Calculated properties

## tetragonal lithium gallium aluminum oxide Li2GaAlO4 [#82]
PBEsol results
elastic constant C33: 143.0 GPa
elastic constant C44: 83.59 GPa
ν_VRH: 0.283
polycrystalline longitudinal sound velocity: 6.842 km s⁻¹
polycrystalline shear wave velocity: 3.763 km s⁻¹
θD^el: 571.1 K